- tetragonal MgHf4N5 (110) surface (I4/m, no. 87), 10.0-Å-thick slab: r2SCAN+D3(BJ)-ATM mean density of states in a window of roughly ±0.2 eV centred on EF 0.355 states/eV per atom
- rhombohedral Mn2AuC (R-3m, no. 166): BEEF-vdW mean density of states in a window of roughly ±0.2 eV centred on EF 0.602 states/eV per atom, average Fermi velocity 2.965 10⁵ m/s, spin polarization near the Fermi level -21.83 %, largest atomic spin magnetic moment 2.507 Bohr magnetons
- monoclinic RhMnSe4 (P2/m, no. 10), nanosheet, 2 monolayers: MS0 mean density of states in a window of roughly ±0.2 eV centred on EF 0.460 states/eV per atom, spin polarization near the Fermi level 0.07 %, largest atomic spin magnetic moment 3.124 Bohr magnetons
- monoclinic V3S4 (010) surface (C2/m, no. 12), 4.8-Å-thick slab: DFT-r2SCAN (remark: not the ground state) mean density of states in a window of roughly ±0.2 eV centred on EF 0.308 states/eV per atom, spin polarization near the Fermi level -31.37 %, largest atomic spin magnetic moment 2.065 Bohr magnetons
- Nb4Ru5Ir (P-1), (001) surface, 12.2 Å film: DFT-PBEsol mean density of states in a window of roughly ±0.2 eV centred on EF 0.869 states/eV per atom
- tetragonal Nb5Cr4Fe (110) surface (P4/mmm, no. 123), 8.6-Å-thick slab: DFT-r2SCAN mean density of states in a window of roughly ±0.2 eV centred on EF 0.886 states/eV per atom, spin polarization near the Fermi level -21.05 %, largest atomic spin magnetic moment 2.873 Bohr magnetons
- orthorhombic Ni2AuZn (Pmmn, no. 59): DFT-PBEsol mean density of states in a window of roughly ±0.2 eV centred on EF 0.879 states/eV per atom, VRH shear modulus G 48.46 GPa, Young's modulus (Voigt–Reuss–Hill average) 133.7 GPa, Poisson's ratio from the Hill-averaged bulk and shear moduli 0.379, polycrystalline longitudinal sound velocity 4.467 km/s, polycrystalline shear wave velocity 1.972 km/s
- PuCu2Si2 (I4/mmm), (100) surface, 7.9 Å film: WC (remark: not the ground state) mean density of states in a window of roughly ±0.2 eV centred on EF 1.756 states/eV per atom, spin polarization near the Fermi level 81.82 %, largest atomic spin magnetic moment 5.136 Bohr magnetons
- monoclinic Ca2AgCu2 (010) surface (C2/c, no. 15), 5.6-Å-thick slab: DFT (LDA) (remark: doubtful) mean density of states in a window of roughly ±0.2 eV centred on EF 0.475 states/eV per atom
- tetragonal CaSc4Ga5 (110) surface (P4/mmm, no. 123), 9.5-Å-thick slab: DFT-r2SCAN mean density of states in a window of roughly ±0.2 eV centred on EF 0.553 states/eV per atom
- tetragonal MgLaPt (P4/nmm, no. 129): DFT-PBEsol mean density of states in a window of roughly ±0.2 eV centred on EF 0.659 states/eV per atom, VRH shear modulus G 17.49 GPa, Young's modulus (Voigt–Reuss–Hill average) 48.83 GPa, elastic modulus C11 100.3 GPa, elastic modulus C12 72.83 GPa, elastic modulus C13 67.84 GPa
- trigonal Nb3CrAl2C2 (11-20) surface (P3m1, no. 156), 4.6-Å-thick slab: DFT-PBEsol mean density of states in a window of roughly ±0.2 eV centred on EF 0.594 states/eV per atom
- omega-phase Ti (10-11) surface, 20.5-Å-thick slab: DFT (LDA) mean density of states in a window of roughly ±0.2 eV centred on EF 1.262 states/eV per atom
- RhGaSb (F-43m), (110) surface, 10.8 Å film: EV93 mean density of states in a window of roughly ±0.2 eV centred on EF 0.478 states/eV per atom
- Mg4Pt2PdAg (R-3m), (11-20) surface, 4.5 Å film: DFT-r2SCAN (remark: doubtful) mean density of states in a window of roughly ±0.2 eV centred on EF 0.355 states/eV per atom
- monoclinic NaRuPb2O6 (001) surface (P21/c, no. 14), 8.1-Å-thick slab: DFT-HSE06 (remark: doubtful: the cells may differ in a second way, such as a distortion that only some of them made, so their differences needn't come from the stated change) mean density of states in a window of roughly ±0.2 eV centred on EF 0.078 states/eV per atom, spin polarization near the Fermi level -54.28 %, largest atomic spin magnetic moment 0.749 Bohr magnetons
- Ta2AlC (R3m), (11-20) surface, 7.7 Å film: DFT-PBEsol mean density of states in a window of roughly ±0.2 eV centred on EF 0.600 states/eV per atom
- tetragonal MnAl (P4/mmm, no. 123): PBEsol+SOC mean density of states in a window of roughly ±0.2 eV centred on EF 0.542 states/eV per atom, largest atomic spin magnetic moment 2.260 Bohr magnetons, maximum magnitude of the site-projected orbital moment 0.029 Bohr magnetons [measured: MnAl (τ, P4/mmm): ordered moment 1.94 μB (for Mn)]
- tetragonal Hf2PdAu3 (110) surface (P4mm, no. 99), 9.9-Å-thick slab: HISS mean density of states in a window of roughly ±0.2 eV centred on EF 0.359 states/eV per atom
- monoclinic Au6Ag5Ge (010) surface (C2/m, no. 12), 4.3-Å-thick slab: DFT-PBEsol mean density of states in a window of roughly ±0.2 eV centred on EF 0.428 states/eV per atom
- CuS2 (R-3m), (10-10) surface, 8.4 Å film: HISS (remark: doubtful: the cells may differ in a second way, such as a distortion that only some of them made, so their differences needn't come from the stated change) mean density of states in a window of roughly ±0.2 eV centred on EF 0.213 states/eV per atom
- hexagonal SnGe (P63/mmc, no. 194): DFT-r2SCAN mean density of states in a window of roughly ±0.2 eV centred on EF 0.020 states/eV per atom
- trigonal Ir2BiO6 (P-31m, no. 162): HISS (remark: not the ground state) mean density of states in a window of roughly ±0.2 eV centred on EF 0.117 states/eV per atom, spin polarization near the Fermi level -76.31 %, largest atomic spin magnetic moment 0.747 Bohr magnetons
- hexagonal Ca3Sn (0001) surface (P63/m, no. 176), 11.0-Å-thick slab: DFT-PBEsol mean density of states in a window of roughly ±0.2 eV centred on EF 0.713 states/eV per atom